Calculated properties

Q: What does PBEsol ΔSCF on r²SCAN+rVV10 geometries give for a Cl atom (bonded to C of the surface; accepting an H bond from O) of reacted ClF3 (split into CH3Cl (with CH3 from the slab, with no bond to the surface), CH3F (with CH3 from the slab, with no bond to the surface) and 2 × F (on Si)) on α-cristobalite SiO₂ (101) with a trimethylsiloxy grafting density of 2.4 nm⁻² and a surface OH density of 2.4 nm⁻² (coverage 0.61 per nm²) (remark: its lab check passed, but had no case like this; one of several forms of this termination; other products may be lower)?
A: The core-level Cl 2p3/2 binding energy (from the vacuum level of the adsorbate-free surface, calibrated to one measured line) is 204.88 eV.

Task: estimate the r²SCAN-D4/SMD//B3LYP-D4 result for the Si–Si bond-breaking reaction of H₂F₃⁻ with SiH₃-SiH₃, a cluster model for silicon, in water (3 further explicit waters, etchant at 1 mol/L, associative path) (remark: this method missed its lab check).
Answer: Gibbs energy of the reactant complex relative to the separated reactants (25 °C) 27.4 kJ/mol, Gibbs energy of the first transition state relative to the separated reactants (Si-F forms and 2 H transfers, 25 °C) 75.6 kJ/mol, Gibbs energy of the intermediate relative to the separated reactants (adduct, 25 °C) 59.6 kJ/mol, Gibbs energy of the second transition state relative to the separated reactants (Si-Si breaks and 2 H transfers, 25 °C) 86.3 kJ/mol and Gibbs energy of the product complex relative to the separated reactants (25 °C) -59.1 kJ/mol

Task: estimate the r²SCAN + Boltzmann transport with a constant mean free path result for Ta2Co (I4/mcm) (r2SCAN structure) (remark: this method missed its lab check; the bands' parts of the mean Hall coefficient nearly cancel, so unequal scattering could change even its sign).
Answer: apparent carrier density from the size of the mean Hall coefficient at 295 K 14.6 ×10²² cm⁻³ and Hall mobility at 295 K per nm of mean free path 0.345 cm²/(V s)

Task: estimate the rev-vdW-DF2 result for the reaction 7/4 CoSi2(s) + SiH3N(CH3)2(g) → 1/4 Si3N4(s) + 7/4 CoSi(s) + 2 SiC(s) + 9/2 H2(g) (remark: not checked against measurements).
Answer: electronic reaction energy -1.85 eV, reaction free energy with each gas at 1 bar (200 °C) -4.07 eV, reaction free energy with each gas at 1 bar (300 °C) -4.39 eV and reaction free energy with each gas at 1 bar (400 °C) -4.71 eV

Q: What does DFT (LDA) give for Hf₀.₅Zr₀.₅O₂:Mg (3.12 cat%) in the monoclinic P21/c phase with compensating V_O on 1.56% of sites (clamped to the polar phase's (111) plane at +3% biaxial strain, in its own lowest orientation, one quasi-random Zr16Hf15MgO63 cell) (remark: not checked against measurements)?
A: The energy relative to the polar Pca21 film is -48.3 meV per formula unit.

Q: What does HSE06 ΔSCF on r²SCAN geometries give for an O atom (of a hydroxyl; neighbours Ga at 1.86 Å (which has 5 O), Zn at 2.17 Å (4 O), Zn at 2.28 Å (4 O); H at 0.993 Å; 0.99 Å from the defect) at interstitial H (charge -1; as a hydroxyl; nearest metals Ga at 2.4 Å, Zn at 2.5 Å, Zn at 2.5 Å, Zn at 2.6 Å and Zn at 3.0 Å) in amorphous gallium zinc oxide with an atomic Ga:Zn ratio of 1:2 (remark: a learned potential made the glass; it may ionize in a larger cell; metals trap two of the electrons, and in HSE06 such forms are almost never as stable as charge +1; without the cell's charged background, about 0.2 eV higher per unit of positive charge)?
A: The core-level O 1s binding-energy shift (relative to its element's mean in the defect-free film) is 0.28 eV.

Q: What does transition-state theory on optB88-vdW//r²SCAN+rVV10 give for MoO2Cl2 adsorbed on a full inhibitor layer of trimethoxy(propyl)silane (bound by Si(nPr)(OMe)3 + H* → SiC5H13O2* + CH4O; 1.6 per nm²) on amorphous Ta₂O₅ film surface with an areal OH density of 4.7/nm² (1.27 nm² cell) (remark: not checked against measurements; one patch of a glass that a learned potential made; the slab has a lower form; with estimated vibrations)?
A: The Arrhenius activation energy of molecular desorption (400 °C) is 0.94 eV, the log10 of the rate constant of molecular desorption in s⁻¹ (250 °C) is 8.8, the log10 of the rate constant of molecular desorption in s⁻¹ (400 °C) is 10.8 and the log10 of the rate constant of molecular desorption in s⁻¹ (550 °C) is 12.1.

Q: What does optB88-vdW//r²SCAN+rVV10 give for the reaction [C5H9O2]* + HfCl4 → Cl* + [C5H9O2]HfCl3* at a full inhibitor layer of pivalic acid (bound by tBuCOOH → C5H9O2* + ½ H2; 3.8 per nm²) on bare ruthenium(0001) (1.57 nm² cell) (remark: not checked against measurements; a product has no bond to the surface, and might desorb)?
A: The reaction energy (from the separated reactants to the adsorbed products) is -1.72 eV.

Q: What does a collision-limit estimate on ωB97M(2)//PBE0-D3(BJ) give for the gas-phase reaction RuCpH(CO)2 → RuCp(CO)2 + H (remark: not checked against measurements)?
A: The log10 of an upper bound on the high-pressure rate constant in s⁻¹ (200 °C) is -18.5, the log10 of an upper bound on the high-pressure rate constant in s⁻¹ (300 °C) is -12.3 and the log10 of an upper bound on the high-pressure rate constant in s⁻¹ (400 °C) is -8.0.

Task: estimate the r²SCAN+rVV10//rev-vdW-DF2 result for the reaction Cu(P(CH3)3)(acac)* + H* → Cu(P(CH3)3)* + Hacac* on Cu(111) (Hacac: acetylacetone (enol), acac: acetylacetonate) (remark: the same calculation in rev-vdW-DF2 missed its lab check; the path may rise further; only an estimate, as no saddle converged).
Answer: activation barrier from the separately adsorbed reactants 1.08 eV

Q: What does r²SCAN + Boltzmann transport with a constant mean free path give for Pd₃Te₂ (Cmcm, #63) (r2SCAN structure, axes a < c < b) (remark: not checked against measurements)?
A: The transverse orbital magnetoresistance Δρ/ρ (averaged over three axes, with field times mean free path at 100 T nm) is 2.8 %, the transverse orbital magnetoresistance Δρ/ρ (averaged over three axes, with field times mean free path at 1000 T nm) is 64 %, the longitudinal orbital magnetoresistance Δρ/ρ (averaged over three axes, with field times mean free path at 100 T nm) is 1.6 % and the longitudinal orbital magnetoresistance Δρ/ρ (averaged over three axes, with field times mean free path at 1000 T nm) is 26 %.

Q: What does PBEsol (partly with r²SCAN force constants) + T-matrix and Boltzmann transport give for Fe_Zn in ZnInGaO₄ (IGZO) (R3m, #160) (ordered model, charge +2, 4 unpaired electrons, no free-carrier scattering, 1e20 defects/cm³, averaged over directions) (remark: the same calculation in r2SCAN missed its lab check on dopants that give free carriers; the defect's scattering is probably a little low; leaves out scattering by the defect's spin or reorientation; the real, disordered material conducts heat much less well)?
A: The lattice thermal conductivity at 300 K (with only the defect's force-constant change) is 19.0 W/(m K).